Calculated properties

trigonal titanium selenide (Ti<sub>2</sub>Se) (P-3m1, No. 164) by PBEsol → formation energy -0.69 eV per atom